Computed values

Compound	Symmetry	System	Functional	Hole mobility μ_h along the most favorable axis, calculated with full matrix elements [cm²/(V s)]	Hole mobility perpendicular to the c axis in a tetragonal, trigonal or hexagonal crystal [cm²/(V s)]	μ_p ∥ c (uniaxial crystal) [cm²/(V s)]	Hole mobility weighted by the density-of-states effective mass to the power 3/2 [cm²/(V s)]	Hole momentum relaxation time [fs]	Thermopower magnitude at a hole density of 10¹⁸ cm⁻³ from the same model [μV K⁻¹]
chalcopyrite As2BeGe	-	carriers: holes	PBEsol, with HSE06's band energies	810	810	660	200	150	360
tetragonal ordered Cd0.5Zn0.5Te	No. 122	carriers: holes	PBEsol, with HSE06's band energies	130	130	130	64	38	430